Simulation summary

Calculations on La2CuAu intermetallic (Pmc21) with r2SCAN meta-GGA yield an orbital-resolved DOS at EF for La 5d (eV⁻¹ per La atom) of 0.73, an orbital-resolved DOS at EF for La 4f (eV⁻¹ per La atom) of 0.082, an orbital-resolved DOS at EF for Cu 3d (eV⁻¹ per Cu atom) of 0.051 and an orbital-resolved DOS at EF for Au 5d (eV⁻¹ per Au atom) of 0.040.

With r2SCAN meta-GGA, we obtain for Y2TiAlN (P4/mmm) an orbital-resolved DOS at EF for Y 4d (eV⁻¹ per Y atom) of 0.50, an orbital-resolved DOS at EF for Ti 3d (eV⁻¹ per Ti atom) of 0.56, an orbital-resolved DOS at EF for Al 3p (eV⁻¹ per Al atom) of 0.13 and an orbital-resolved DOS at EF for N 2p (eV⁻¹ per N atom) of 0.015.

Calculations on Pd12Ga3Sn (P4/mmm) with r2SCAN meta-GGA yield an orbital-resolved DOS at EF for Pd 4d (eV⁻¹ per Pd atom) of 0.75, an orbital-resolved DOS at EF for Ga 4s (eV⁻¹ per Ga atom) of 0.20, an orbital-resolved DOS at EF for Ga 4p (eV⁻¹ per Ga atom) of 0.17, an orbital-resolved DOS at EF for Sn 5s (eV⁻¹ per Sn atom) of 0.16 and an orbital-resolved DOS at EF for Sn 5p (eV⁻¹ per Sn atom) of 0.21.

With r2SCAN meta-GGA, we obtain for SnY4GeN2 (P-6m2) an orbital-resolved DOS at EF for Y 4d (eV⁻¹ per Y atom) of 0.40, an orbital-resolved DOS at EF for Sn 5s (eV⁻¹ per Sn atom) of 0.014, an orbital-resolved DOS at EF for Sn 5p (eV⁻¹ per Sn atom) of 0.18, an orbital-resolved DOS at EF for Ge 4s (eV⁻¹ per Ge atom) of 0.008, an orbital-resolved DOS at EF for Ge 4p (eV⁻¹ per Ge atom) of 0.22 and an orbital-resolved DOS at EF for N 2p (eV⁻¹ per N atom) of 0.020.

With r2SCAN meta-GGA, we obtain for Y3SnS6 (yttrium tin sulfide) (Cmc21) an orbital-resolved DOS at EF for Y 4d (eV⁻¹ per Y atom) of 0.058, an orbital-resolved DOS at EF for Sn 5s (eV⁻¹ per Sn atom) of 0.34, an orbital-resolved DOS at EF for Sn 5p (eV⁻¹ per Sn atom) of 0.064 and an orbital-resolved DOS at EF for S 3p (eV⁻¹ per S atom) of 0.095.

Calculations on Ti2V2Zn intermetallic (I4/mmm) with r2SCAN meta-GGA yield an orbital-resolved DOS at EF for Ti 3d (eV⁻¹ per Ti atom) of 1.14, an orbital-resolved DOS at EF for V 3d (eV⁻¹ per V atom) of 1.01 and an orbital-resolved DOS at EF for Zn 3d (eV⁻¹ per Zn atom) of 0.022.

Calculations on Pt7SnGe2 (platinum tin germanide) (I4/mmm) with r2SCAN meta-GGA yield an orbital-resolved DOS at EF for Pt 5d (eV⁻¹ per Pt atom) of 0.27, an orbital-resolved DOS at EF for Sn 5s (eV⁻¹ per Sn atom) of 0.10, an orbital-resolved DOS at EF for Sn 5p (eV⁻¹ per Sn atom) of 0.20, an orbital-resolved DOS at EF for Ge 4s (eV⁻¹ per Ge atom) of 0.062 and an orbital-resolved DOS at EF for Ge 4p (eV⁻¹ per Ge atom) of 0.24.

With r2SCAN meta-GGA, we obtain for Ba2MgIn3Ge4 (P-4m2) an orbital-resolved DOS at EF for Ba 5d (eV⁻¹ per Ba atom) of 0.19, an orbital-resolved DOS at EF for In 5s (eV⁻¹ per In atom) of 0.085, an orbital-resolved DOS at EF for In 5p (eV⁻¹ per In atom) of 0.18, an orbital-resolved DOS at EF for Ge 4s (eV⁻¹ per Ge atom) of 0.048 and an orbital-resolved DOS at EF for Ge 4p (eV⁻¹ per Ge atom) of 0.24.